Calculated properties

InGa3Al4N8 (Cm, monoclinic) / DFT (PBEsol) / mean electron effective mass 0.23 m_e
Al3InN4 (Cm, monoclinic), -1.5% uniaxial strain along [010] / DFT (r2SCAN) / mean electron effective mass 0.26 m_e
BaSrZr2O6 (R3m) / DFT (PBEsol) (remark: doubtful) / mean electron effective mass 0.58 m_e
SnGe2O6 (C222, orthorhombic) / DFT (PBE) / mean electron effective mass 0.38 m_e
SnGeO4 (Pmn21, orthorhombic), +4.5% uniaxial strain along [100], other dimensions held / DFT (PBEsol) / mean electron effective mass 0.14 m_e
TiCl4 (P2/c) / r²SCAN+D3(BJ) (remark: doubtful) / mean electron effective mass 4.15 m_e
ScInN2 (P-4m2, tetragonal) / revPBE / mean electron effective mass 0.27 m_e
MgPbO2 (P4mm, tetragonal) / DFT (LDA) / mean electron effective mass 0.35 m_e